{"formula": "amorphous form of InGaZnO4", "case": "In atom (with a share of the trapped electrons; neighbours O at 2.20, 2.25, 2.26 and 2.35 Å; nearest metal Zn at 2.76 Å; 1.75 Å from the defect) at an O vacancy (charge 0; the missing O was bonded to 1 In, 1 Ga and 1 Zn; nearest metals In at 1.8 Å, Zn at 1.9 Å, Ga at 2.3 Å, In at 2.9 Å and In at 3.5 Å)", "xc": "r2SCAN meta-GGA", "remark": "a learned potential made the glass", "increase in s-electron count within the atomic sphere relative to the same atom without the defect": 0.17}